HfTa3Nb2Ru6 (space group P4mm) by BEEF-vdW => density of states within about 0.4 eV of the Fermi energy 0.901 states/eV per atom
Zr6CN5 (space group C2/m), +2% uniaxial strain along [010], other dimensions held by revTPSS => density of states within about 0.4 eV of the Fermi energy 0.291 states/eV per atom
monoclinic BaCaO8Rh2 (space group C2, No. 5) by BLYP => density of states within about 0.4 eV of the Fermi energy 0.596 states/eV per atom, spin polarization near the Fermi level 28.91 %, largest local spin magnetic moment μ_spin 0.487 μB
La2Pt8P (space group Amm2), +1.6% uniaxial strain along [100] by DFT-PBEsol => density of states within about 0.4 eV of the Fermi energy 0.461 states/eV per atom, strain-induced change in total energy 3.050 meV per atom, uniaxial stress (tension positive) 3.368 GPa
tetragonal Co2GeTi (space group P4/mmm, No. 123) by DFT-r2SCAN (remark: doubtful: a missing or small moment may come from starting with too little spin, or none) => density of states within about 0.4 eV of the Fermi energy 0.821 states/eV per atom, energy relative to the Fm-3m ordering 322.8 meV per atom
orthorhombic Bi2FeO6 (space group Pnnm, No. 58) by DFT-PBEsol => density of states within about 0.4 eV of the Fermi energy 0.350 states/eV per atom, spin polarization near the Fermi level -19.94 %, largest local spin magnetic moment μ_spin 1.770 μB
cubic AgCr4Se8Zn (space group F-43m, No. 216) by DFT-PBEsol => density of states within about 0.4 eV of the Fermi energy 0.315 states/eV per atom, spin polarization near the Fermi level 74.29 %, Voigt–Reuss–Hill shear modulus 21.03 GPa, Young's modulus E in the Hill approximation 58.00 GPa, second-order elastic constant C11 104.6 GPa, second-order elastic constant C12 67.44 GPa
MnFe2Si (space group P4/mmm), spins up-up-down by DFT (LDA) => density of states within about 0.4 eV of the Fermi energy 0.952 states/eV per atom, spin polarization near the Fermi level 20.21 %, largest local spin magnetic moment μ_spin 2.391 μB, energy difference ΔE with respect to the FM-initialised solution 84.53 meV per Mn atom
tetragonal IrO4Pb2 (space group P4/mmm, No. 123) by DFT-r2SCAN (remark: doubtful: a missing or small moment may come from starting with too little spin, or none) => density of states within about 0.4 eV of the Fermi energy 0.762 states/eV per atom
Au2InPd7Sn2 (space group Cm), at 5 GPa by DFT-HSE06 => density of states within about 0.4 eV of the Fermi energy 0.300 states/eV per atom
triclinic Al5Co2Ir2Ni (space group P-1, No. 2), ordered C2/m structure by DFT-HSE06 => density of states within about 0.4 eV of the Fermi energy 0.214 states/eV per atom, spin polarization near the Fermi level 21.33 %, largest local spin magnetic moment μ_spin 1.415 μB
tetragonal AuGa12PtSr2 (space group I4/mmm, No. 139), under biaxial strain of +3% in the (100) plane, other dimensions fixed by r2SCAN+SOC => density of states within about 0.4 eV of the Fermi energy 0.290 states/eV per atom
rhombohedral C8Si3Sn3 (space group R3m, No. 160), under 6 GPa pressure by DFT-HSE06 => density of states within about 0.4 eV of the Fermi energy 0.020 states/eV per atom
Ti2Pt3S4Se6 (space group P3m1), at 8 GPa by GFN1-xTB (tight binding) => density of states within about 0.4 eV of the Fermi energy 0.995 states/eV per atom
triclinic Se8Sn2TaV (space group P-1, No. 2) by optB88-vdW => density of states within about 0.4 eV of the Fermi energy 0.456 states/eV per atom, spin polarization near the Fermi level 40.31 %, largest local spin magnetic moment μ_spin 1.593 μB
PbSn2HgSe4 (space group P2/m) by TM => density of states within about 0.4 eV of the Fermi energy 0.289 states/eV per atom
Pd9SnPb2 (space group P-3m1) by r2SCAN+rVV10 => density of states within about 0.4 eV of the Fermi energy 0.447 states/eV per atom
tetragonal Au2Ge7La4Ni6Si (space group I-42m, No. 121) by DFT-r2SCAN => density of states within about 0.4 eV of the Fermi energy 0.530 states/eV per atom
tetragonal Al2Ni9Si (space group P4/mmm, No. 123) by TM => density of states within about 0.4 eV of the Fermi energy 0.915 states/eV per atom
orthorhombic B6V5 (space group Cmmm, No. 65) by SOGGA => density of states within about 0.4 eV of the Fermi energy 0.378 states/eV per atom
orthorhombic Al2Cu12LiMg (space group Imm2, No. 44), under biaxial strain of +1.6% in the (010) plane, other dimensions fixed by DFT-PBEsol => density of states within about 0.4 eV of the Fermi energy 0.278 states/eV per atom, strain-induced change in total energy 5.726 meV per atom, avg. in-plane stress (+ = tension) 4.603 GPa
orthorhombic CoFeMnPt (space group Imm2, No. 44) by DFT-PBEsol => density of states within about 0.4 eV of the Fermi energy 1.326 states/eV per atom, Voigt–Reuss–Hill shear modulus 118.7 GPa, Young's modulus E in the Hill approximation 294.2 GPa, maximum phonon frequency at Γ (simulation cell) 260.3 1/cm, largest local spin magnetic moment μ_spin 2.514 μB, Poisson's ratio (Voigt–Reuss–Hill average) 0.239
orthorhombic HgNa (space group Pmma, No. 51), under 4 GPa pressure, initially in the Cmcm phase by DFT-r2SCAN => density of states within about 0.4 eV of the Fermi energy 0.363 states/eV per atom, H − H(Pmma) 0.790 meV per atom
trigonal Au2P4Pb3Zn2 (space group P-3m1, No. 164) by BLYP => density of states within about 0.4 eV of the Fermi energy 0.198 states/eV per atom
monoclinic CuPS3 (space group C2/m, No. 12), C2/m site ordering, fraction of unlike pairs = 43% by DFT-r2SCAN => density of states within about 0.4 eV of the Fermi energy 0.330 states/eV per atom
monoclinic GaInLaPd2Sc (space group P2/m, No. 10) by DFT-PBEsol => density of states within about 0.4 eV of the Fermi energy 0.685 states/eV per atom
rhombohedral Ge2Pb3Sn2 (space group R3m, No. 160) by mTASK => density of states within about 0.4 eV of the Fermi energy 0.161 states/eV per atom
trigonal MoSeTaTe3 (space group P3m1, No. 156) by r2SCAN+rVV10 => density of states within about 0.4 eV of the Fermi energy 0.304 states/eV per atom, spin polarization near the Fermi level -13.29 %, largest local spin magnetic moment μ_spin 0.521 μB
rhombohedral Co3Mo (space group R-3m, No. 166) by DFT-PBEsol => density of states within about 0.4 eV of the Fermi energy 0.941 states/eV per atom, spin polarization near the Fermi level -1.72 %, largest local spin magnetic moment μ_spin 0.291 μB
Ta7Pt6 (space group R-3m), -1.5% uniaxial strain along [11-20], other dimensions held by DFT-HSE06 => density of states within about 0.4 eV of the Fermi energy 0.490 states/eV per atom
ZrTi5S8 (space group Cmmm), -3% uniaxial strain along [001] by GFN1-xTB (tight binding) => density of states within about 0.4 eV of the Fermi energy 2.894 states/eV per atom
trigonal Al5Mo (space group P321, No. 150) by HSE12s => density of states within about 0.4 eV of the Fermi energy 0.193 states/eV per atom